{"compound": "a Σ9(221) grain boundary in Ir with P in hole 2", "method": "LDA (SIESTA, on a learned potential's structure, single-ζ)", "specific resistance AR [fΩ m²]": 0.8004}
{"compound": "a (10-11) grain boundary in Ru with O in hole 3 and its tight atom taken out", "method": "r²SCAN (our DFT code, on a learned potential's structure)", "specific resistance AR [fΩ m²]": 0.9235}
{"compound": "a (21-30) grain boundary in Ru, second form", "method": "r²SCAN (our DFT code, on a learned potential's structure, lead ang: 30, transmission mesh ang: 130)", "specific resistance AR [fΩ m²]": 1.022}
{"compound": "O–C co-doped Σ13(510) boundary of molybdenum (O in interstice 1, C in interstice 3)", "method": "LDA (SIESTA, unrelaxed, minimal basis)", "specific resistance AR [fΩ m²]": 0.5989}
{"compound": "Σ27(552) grain boundary in Mo with S at interstitial site 1", "method": "LDA (SIESTA, unrelaxed, minimal basis)", "specific resistance AR [fΩ m²]": 0.5513}
{"compound": "a Σ3(111) grain boundary in W with Si in hole 1", "method": "r²SCAN (our DFT code, on a learned potential's structure)", "specific resistance AR [fΩ m²]": 1.861}
{"compound": "a Σ27(552) grain boundary in Mo", "method": "LDA (CP2K, unrelaxed, minimal basis)", "specific resistance AR [fΩ m²]": 0.4742}
{"compound": "(10-14) GB in Ru with F substituting for Ru at the site of small Voronoi volume", "method": "LDA (SIESTA, on a learned potential's structure, single-ζ, transmission mesh ang: 180)", "specific resistance AR [fΩ m²]": 0.7163}
{"compound": "(112̄1) GB in Ru with two substitutional S solutes, one at the site of large Voronoi volume and one at the site of small Voronoi volume", "method": "r²SCAN (our DFT code, on a learned potential's structure)", "specific resistance AR [fΩ m²]": 0.9958}
{"compound": "Rh Σ27(115) with C_i at site 1, F_i at site 2 and F_Rh at the loose GB site", "method": "r²SCAN (CP2K, on a learned potential's structure)", "specific resistance AR [fΩ m²]": 0.8631}
{"compound": "Si-segregated Σ13(134) rhodium grain boundary (interstitial position 1)", "method": "LDA (CP2K, on a learned potential's structure)", "specific resistance AR [fΩ m²]": 0.5295}
{"compound": "Cu Σ19(331) GB with S substituting for Cu at the open site in the 2× supercell", "method": "LDA (CP2K, on a learned potential's structure)", "specific resistance AR [fΩ m²]": 0.611}
{"compound": "Ir Σ3(111) grain boundary with F substituted at the loose site (2× supercell)", "method": "r²SCAN (our DFT code, on a learned potential's structure)", "specific resistance AR [fΩ m²]": 0.6087}
{"compound": "a Σ5(310) grain boundary in W with Si in hole 2 and C in hole 3, in a 3-fold cell", "method": "r²SCAN (our DFT code, on a learned potential's structure)", "specific resistance AR [fΩ m²]": 1.343}
{"compound": "a Σ17(530) grain boundary in Cu with C in hole 1", "method": "LDA (CP2K, on a learned potential's structure)", "specific resistance AR [fΩ m²]": 0.3837}
{"compound": "W Σ3(112) with P_i at GB site 1", "method": "LDA (CP2K, on a learned potential's structure)", "specific resistance AR [fΩ m²]": 1.281}
{"compound": "pristine Σ9(114) Cu GB", "method": "r²SCAN (our DFT code, on a learned potential's structure)", "specific resistance AR [fΩ m²]": 0.1171}
{"compound": "S-doped W Σ13(510) grain boundary (configuration 2, interstitial site 1)", "method": "r²SCAN (CP2K, on a learned potential's structure)", "specific resistance AR [fΩ m²]": 1.066}
{"compound": "Σ13(510) W grain boundary with B at interstitial site 1 and a vacancy at the spacious site", "method": "r²SCAN (our DFT code, on a learned potential's structure)", "specific resistance AR [fΩ m²]": 2.022}
{"compound": "Mo Σ3(112) with O_i at GB site 3", "method": "LDA (SIESTA, unrelaxed, basis: double-ζ polarised, transmission mesh ang: 130)", "specific resistance AR [fΩ m²]": 0.8994}
{"compound": "oxygen-decorated Σ11(113) boundary in copper (interstitial site no. 1, supercell of 3 base cells)", "method": "LDA (CP2K, unrelaxed, minimal basis)", "specific resistance AR [fΩ m²]": 0.3595}
{"compound": "Σ9(114) grain boundary in Mo with C at interstitial sites 1 and 3 and a vacancy at the loose site in a 2-fold supercell", "method": "r²SCAN (CP2K, on a learned potential's structure)", "specific resistance AR [fΩ m²]": 1.149}
{"compound": "a Σ13(320) grain boundary in Mo with S for its roomy atom and O for its tight atom", "method": "r²SCAN (our DFT code, on a learned potential's structure)", "specific resistance AR [fΩ m²]": 1.120}
{"compound": "Ru grain boundary on (101̄3) with interstitial hole 1 occupied by C", "method": "LDA (SIESTA, unrelaxed, basis: double-ζ polarised, mesh ang: 28, transmission mesh ang: 130)", "specific resistance AR [fΩ m²]": 0.3476}
{"compound": "O-segregated Σ5(310) boundary in W (interstitial position 1)", "method": "r²SCAN (our DFT code, on a learned potential's structure)", "specific resistance AR [fΩ m²]": 2.118}
{"compound": "Σ5(310) grain boundary in Co, second form, with H in hole 1 and Si in hole 2 and Si in hole 3 and F for its roomy atom", "method": "r²SCAN (our DFT code)", "specific resistance AR [fΩ m²]": 1.819}
{"compound": "B-segregated Σ5(210) boundary in Rh (interstitial position 1)", "method": "r²SCAN (CP2K, on a learned potential's structure)", "specific resistance AR [fΩ m²]": 0.3978}
{"compound": "Σ11(113) grain boundary in cobalt with boron occupying interstitial position 1", "method": "LDA (SIESTA, relaxed, single-ζ)", "specific resistance AR [fΩ m²]": 0.4582}
{"compound": "Ru (202̄1) grain boundary with S at interstitial site 1 and O at interstitial site 2", "method": "r²SCAN (CP2K, on a learned potential's structure)", "specific resistance AR [fΩ m²]": 0.885}
{"compound": "Σ3(111) GB in Rh with F segregated to one large-volume and one small-volume substitutional site per 3-fold supercell", "method": "LDA (CP2K, unrelaxed, minimal basis)", "specific resistance AR [fΩ m²]": 0.5386}
{"compound": "Σ13(510) W grain boundary co-doped with H in interstitial position 1 and F on the open W site", "method": "r²SCAN (our DFT code, on a learned potential's structure)", "specific resistance AR [fΩ m²]": 2.274}
{"compound": "Ir Σ11(113) GB + Si_Ir at the loose site", "method": "r²SCAN (our DFT code, on a learned potential's structure)", "specific resistance AR [fΩ m²]": 1.083}